non-crystalline TiO$_2$ with 4.1 surface OH groups per square nanometer, reaction MoOF4 → MoOF3* + F*, 1.46 nm² cell, gas at 10 Pa by transition-state theory on r2SCAN+rVV10 (remark: this method missed its lab check on sticking probabilities; a lower path may exist; one patch of a glass that a learned potential made; the product can fall back, so it assumes a further step that takes 1 s; with estimated vibrations) => log10(r$_{net}$ / s⁻¹) per site at 150 °C, competing reactions neglected -0.2, log10(r$_{net}$ / s⁻¹) per site at 250 °C, competing reactions neglected -0.9, log10(r$_{net}$ / s⁻¹) per site at 350 °C, competing reactions neglected -3.0, log10(r$_{net}$ / s⁻¹) per site at 450 °C, competing reactions neglected -4.5
P21/c HfO$_2$ doped with 6.25% Si on cation sites, the dopants filling adjacent cation planes in turn perpendicular to the b axis of the polar phase, stress-free, Hf30Si2O64 cell by HSE06 on r2SCAN+rVV10 geometries (remark: not checked against measurements) => highest occupied electronic level measured from that of the polar Pca2_1 structure, with energies lined up at the anions 0.06 eV, ΔE$_{CBM}$ vs polar Pca21 phase (anion alignment) -0.23 eV
breakdown of RhH(PF$_3$)$_2$ already adsorbed on Al/Rh-terminated RhAl(110) into RhH(PF$_3$)* and PF$_3$* by harmonic transition-state theory on RPBE//rev-vdW-DF2 (remark: no saddle, as the path falls straight to the products) => log10 of the rate constant of the forward reaction in s⁻¹ at 200 °C 6.3, log10 of the rate constant of the forward reaction in s⁻¹ at 300 °C 7.5, log10 of the rate constant of the forward reaction in s⁻¹ at 400 °C 8.4, log10 of the reverse reaction rate per site in s⁻¹ at unit coverages and 300 °C 3.8
aqueous conversion of [Zn(C2H7NO)2(H2O)2]²⁺ (octahedral, singlet, ligand bound by 2 alcohol OH and 2 amine N, protonated at coordinated alcohol O ×2) to [Zn(C2H7NO)2(H2O)3]²⁺ (octahedral, singlet, ligand bound by 1 alcohol OH and 2 amine N, protonated at alcohol O and coordinated alcohol O), balanced by liquid water; ligand, in any protonation state: ethanolamine by ωB97M-V/SMD//B3LYP-D4 with no outer waters (remark: not checked against measurements) => ΔG°(25 °C) 17.3 kJ mol⁻¹
clean GaN(000$\bar{1}$) surface with gallium adatoms in a (2×2) arrangement, reaction CH4(g) → CH3* + H* (dissociative adsorption; CH3 goes to the Ga adatom and H to the N rest atom) at an adatom and the nearest rest atom (bare Ga and bare N), 1.05 nm² cell by r2SCAN+rVV10 (remark: this method missed its lab check on barriers) => activation energy from the adsorbed state 0.99 eV, apparent activation energy (TS relative to the separated reactants) 0.79 eV, reverse barrier height E$_b$,rev 3.34 eV, overall kinetic barrier (largest cumulative energy climb between any state and a later one) 0.99 eV
amorphous In-Ga-Zn oxide (In:Ga:Zn = 3:1:2), O atom (bonded to 1 In, 1 Ga and 2 Zn at 1.91 to 2.14 Å), defect-free, quenched sample 6 by r2SCAN (remark: such values missed their lab check; a learned potential made the glass) => nuclear quadrupole coupling constant C_Q of ¹⁷O 3.14 MHz, EFG asymmetry parameter η 0.29
O vacancy close to the Si(001)/SiO$_2$ interface, 0.2 Å into the Si from interface 2, at a site bonded to 2 Si by HISS (remark: one site in one model; one charge is only metastable; the same calculation in HSE06 missed its lab check) => (+2/+1) charge transition level above the Si VBM -0.05 eV, (+2/0) charge transition level above the Si VBM -0.47 eV, (+1/0) charge transition level above the Si VBM -0.89 eV
a-InGaZnO (In:Ga:Zn = 5:1:3), Zn atom (neighbours O at 1.86, 1.88 and 2.05 Å; nearest metal Zn at 2.95 Å; 2.16 Å from the defect) at an O vacancy (charge +1; the missing O was bonded to 1 Ga and 2 Zn; nearest metals Ga at 1.8 Å, Zn at 2.0 Å, Zn at 2.2 Å, In at 2.9 Å and Ga at 3.4 Å) by r2SCAN (remark: a learned potential made the glass; this form is never the stable one in HSE06) => atomic s spin population ρ$_s$ in the PAW sphere 0.004 electrons, spin-up minus spin-down p occupancy of the atom's PAW sphere 0.012 electrons, spin-up minus spin-down d occupation in the atom's PAW sphere 0.010 electrons
the gas-phase dissociative electron attachment e⁻ + SeOBr → SeO + Br⁻ by r2SCAN-D4//ωB97X-D3(BJ) (remark: not checked against measurements) => thermochemical threshold at 0 K -1.37 eV
C (Fd-3m), P on C's site, in the growth that favours it most, with chemical potentials relative to the elements of 0 eV for P and 0.12 eV for C by r2SCAN with HSE06 band edges (remark: the defect may not keep this charge in a larger cell; not checked against measurements) => formation energy (charge -1, Fermi level at VBM) 12.86 eV
amorphous In-Ga-O with In:Ga = 2:1, O atom (neighbours Ga at 1.86 Å (which has 4 O), In at 2.04 Å (5 O), In at 2.13 Å (6 O); 3.12 Å from the defect) at an O vacancy holding one H (charge -1; as H on metal; the missing O was bonded to 2 In and 1 Ga; nearest metals In at 1.8 Å, In at 2.2 Å, Ga at 2.9 Å, Ga at 3.2 Å and Ga at 3.2 Å) by LAK ΔSCF on r2SCAN geometries (remark: not checked against measurements; a learned potential made the glass; it may ionize in a larger cell; metals trap two of the electrons, and in HSE06 such forms are almost never as stable as charge +1; without the cell's charged background, about 0.2 eV higher per unit of positive charge) => ΔBE(O 1s) relative to the O mean in the defect-free film 0.04 eV
body-centered cubic Nb, Zn$_\text{Nb}$ by PBEsol (remark: this method makes the host too soft in shear; this method missed its lab check) => formation energy change ΔE$_{form}$ for a -1.5% hydrostatic change in cell volume -64 meV, formation energy change ΔE$_{form}$ for a +1.5% hydrostatic change in cell volume 58 meV, E$_f$(ε) − E$_f$(0) for biaxial strain ε = -2% in the (110) plane -59 meV, E$_f$(ε) − E$_f$(0) for biaxial strain ε = +2% in the (110) plane 42 meV, ΔE^f (σ ∥ [100], ε = -1%) -17 meV, ΔE^f (σ ∥ [100], ε = +1%) 8 meV
Heusler LiNi$_2$Sn, r2SCAN structure by PBEsol (remark: the lattice has imaginary phonons at 295 K in one or more functionals) => average Fermi velocity 6.14 ×10⁵ m/s
a-InGaZnO (In:Ga:Zn = 1:1:4), O atom (bonded to 1 In and 3 Zn at 1.97 to 2.10 Å), defect-free, quenched sample 3 by LAK on r2SCAN geometries (remark: such values missed their lab check; a learned potential made the glass) => nuclear quadrupole coupling constant C_Q of ¹⁷O -2.92 MHz
amorphous HfO2 with 6.7 OH per nm², surface Hf atom (bonded to 6 O, and to F of the adsorbate; 3.1 Å below the adsorbate-free surface's top heavy atom) beside intact adsorbed XeF2, coverage 0.84 per nm² by HSE06 ΔSCF on r2SCAN+rVV10 geometries (remark: its lab check passed, but had no case like this; one small patch, and a learned potential made the glass; its calibration, in a metal, may not carry over; at best metastable, as a reacted form is lower; less sure for a transition metal in a compound) => Hf 4f7/2 core-electron binding energy (CEBE) from the adsorbate-free substrate's vacuum level on a scale anchored to one measured line 20.95 eV
hexagonal SiC (P6$_3$mc), Si primary knock-on atom (PKA), 4H polytype, on one of the polytype's inequivalent sites, bonded to 4 C, 192-atom cell at 0 K, kicked along [-0.2 -0.8 1 0.35], 54° from pointing at a bonded neighbour, on a line that passes 0.7 Å from the Si atom 4.3 Å ahead by r2SCAN molecular dynamics (remark: not checked against measurements) => E$_{stored}$ (relaxed defects, E$_{PKA}$ = 67.5 eV) 17.93 eV, E$_{stored}$ (relaxed defects, E$_{PKA}$ = 74 eV) 19.58 eV
AgCl(100), reaction Ag* + Cl* + NH3(g) → Ag vacancy + AgCl(NH3)(g) at a top Ag atom (originally bonded to 4 Cl), 1.81 nm² cell by rev-vdW-DF2//r2SCAN+rVV10 (remark: not checked against measurements; the whole slab distorted, so it may not be the real surface) => overall reaction energy per removed atom 0.99 eV
gaseous Hf(OMe)2, name: dimethoxohafnium by ωB97M-V//ωB97X-D3(BJ) => hafnium 5d content of the orbital containing the added electron in the relaxed negative ion 97 %, RMS orbital radius of the additional electron in the relaxed negative ion 1.6 Å
zinc-blende ZnSe (F$\bar{4}$3m), As$_\text{Zn}$, in the growth that favours it most, with chemical potentials relative to the elements of 0 eV for As and -1.47 eV for Zn by r2SCAN with HSE06 band edges (remark: the defect may not keep this charge in a larger cell; an unsure finite-size correction; not checked against measurements) => formation energy (charge +3, Fermi level at VBM) 0.65 eV
hydrolysis in liquid water of the Si–C linkage of a SiF$_3$-CH$_3$ cluster representing a low-dielectric-constant organosilicate, no further explicit waters, etchant at 1 mol/L, direct path with no adduct by ωB97M-V/SMD//B3LYP-D4 (remark: this method missed its lab check) => Gibbs free energy of activation ΔG‡ at 25 °C for the greatest climb from the reactants or any previously reached minimum 194.2 kJ mol⁻¹, log₁₀(k$_{TST}$/s⁻¹) per bond (pure H₂O, 25 °C) -21.2
Mo (Im-3m), under a constant hydrostatic tension of 2 GPa, in tension along [100], other stresses relaxed, stress and strain counted from the hydrostatic state by PBEsol => true tensile stress at 1% strain 3.94 GPa, true tensile stress at 2.5% strain 9.45 GPa, true tensile stress at 5% strain 17.3 GPa, true tensile stress at 7.5% strain 23.6 GPa, true tensile stress at 10% strain 27.9 GPa, true tensile stress at 11.2% strain 29.1 GPa
low-density amorphous structure of InGaZnO$_4$ at 5.53 grams per cubic centimetre, O atom (bonded to 1 In, 2 Ga and 1 Zn at 1.84 to 2.27 Å), defect-free, quenched sample 1 by r2SCAN with semicore states (remark: such values missed their lab check; a learned potential made the glass) => nuclear quadrupole coupling constant C_Q of ¹⁷O -2.99 MHz
substitutional N at the O site in a-InGaZnO with In:Ga:Zn = 5:1:6, at an O site originally bonded to Ga at 1.82 Å, In at 2.15 Å, In at 2.16 Å by HSE06 (remark: a learned potential made the glass; not checked against measurements, and a related check on crystals missed; a single hole may be bound too weakly; one site in one model; may include the glass's own relaxation) => E$_{CBM}$ - E(+/0) 0.10 eV, E$_{CBM}$ - E(0/−) 0.22 eV, E(+/0) - E$_{VBM}$ 2.11 eV, E(0/−) - E$_{VBM}$ 1.98 eV
Ga(NMe2)3 adsorbed on fluorinated bixbyite In2O3(111), with 10.1 F per nm², coverage 0.56 per nm², intact by RPBE-D3//r2SCAN+rVV10 (remark: not checked against measurements; the gap nearly closes, so it's sensitive to the cell and method; one of several forms of this termination; counts from the monomer, though the vapour can be largely dimers; a bond of the surface opens) => electronic adsorption energy ΔE$_{ads}$, exothermic negative -2.51 eV
bilayer of WSSe (S-W-Se from the bottom) on WSSe (Se-W-S from the bottom) with its upper layer shifted 5/12 of the cell's long diagonal from AbA AbA stacking, sites lettered from the bottom, anions in capitals, AbA BcB is at 1/3 by r2SCAN+rVV10 (remark: not checked against measurements) => energy difference ΔE with respect to the AbA BcB stacking order 8.68 meV per unit cell, vertical separation between the closest atomic planes of neighboring layers 3.149 Å, change in electrostatic potential from the bottom vacuum to the top vacuum -41.4 mV
amorphous form of ZrF$_4$, reaction ZrCl2* + F* + HCl(g) → ZrCl3* + HF(g) at a top Zr atom (originally bonded to 6 F), 1.39 nm² cell by ωB97M-V//r2SCAN+rVV10 (remark: not checked against measurements; a state may be metastable; one site of one small amorphous model) => ligand uptake energy (negative = exothermic) 0.76 eV
gaseous FeF(CO)2, name: dicarbonylfluoroiron by B2GP-PLYP-D3(BJ)//ωB97X-D3(BJ) (remark: not checked against measurements; spin-contaminated) => anion VDE 2.22 eV
CH$_2$-bridged OSG (SiCOH) with CH$_2$ at 25% of the bridging sites (modeled as Si$_{32}$C$_{16}$O$_{48}$H$_{32}$), one N2 molecule, at one cell's bottleneck, in a ring of 8 Si, 2 C and 6 O atoms, centred 1.65 Å from the nearest atom of the undisturbed glass, closest contact N to H 2.45 Å by transition-state theory on r2SCAN+rVV10 (remark: not checked against measurements; the glass is a bond-switching model; uncertain by an order of magnitude or more; a real film may be far more permeable) => common logarithm of that cell's permeation coefficient in mol/(m s Pa) for a dilute gas at 25 °C -24.3, common logarithm of that cell's permeation coefficient in mol/(m s Pa) for a dilute gas at 200 °C -20.7, common logarithm of that cell's permeation coefficient in mol/(m s Pa) for a dilute gas at 400 °C -18.7
methylated amorphous SiO$_2$ as a model for SiOCH, with 2.8 Si–CH$_3$ nm⁻² and 1.4 OH nm⁻², reaction C-H* + RuO4 → C-(RuO4·H)* at a full inhibitor layer of 1,3-dimethylimidazol-2-ylidene (bound by IMe + H* → C5H9N2*; 0.7 per nm²), 1.45 nm² cell by r2SCAN+rVV10 (remark: not checked against measurements; one patch of a glass that a learned potential made; the slab may have a lower form) => reaction energy to the adsorbed products, relative to the separated reactants -0.95 eV
inward diffusion of F at the Al/Co-terminated CoAl(110) surface, 1.5 F atoms/nm², from its most stable site on the surface to that up to 2.15 Å deep by BEEF-vdW on rescaled rev-vdW-DF2 geometries (remark: not checked against measurements) => overall ΔE‡ (no ZPE correction) 4.12 eV
single Ru adatom at a densely packed step edge of Ir(100) by PBEsol (remark: functionals disagree on its spin) => E(step foot) − E(terrace) -0.438 eV
aqueous-phase reaction between HF and V(O)(OH)$_2$(OV(O)(OH)$_2$) producing V(O)F(OH)$_2$ and V(O)(OH)$_3$, undissociated molecules at 1 mol/L in pure water, no explicit solvent by DLPNO-CCSD(T)/CBS//B3LYP-D4 plus ωB97M-V/SMD solvation (remark: checked against only a few measurements; the continuum hydrates HF too weakly; a large T1 diagnostic) => Gibbs free energy change for the reaction at 25 °C -8.3 kJ mol⁻¹